Compound, System, Theory, Remark, Quadrupole coupling eQVzz/h of ⁴⁷Ti [MHz]
rutile (titanium(IV) oxide), "gallium–vacancy complex (GaTi–VO), charge 0, spin 1/2, about C1 symmetry, nucleus: Ti with 6 O at 1.86 to 2.03 Å, 2.83 Å from the atom with the most spin", r2SCAN on HSE06 geometries, not checked against measurements; the defect's images may have set the spin's place, 23.1
monoclinic hafnium dioxide, "carbon–titanium complex (CO–TiHf), charge -1, spin 1/2, on the O site with 4 Hf at a mean 2.20 Å, about C1 symmetry, nucleus: Ti with 6 O at 1.93 to 2.36 Å and 1 C at 1.98 Å, part of the defect, 1.98 Å from the atom with the most spin", DD-PBE0 on HSE06 geometries, not checked against measurements; this charge is never the stable one, -55.2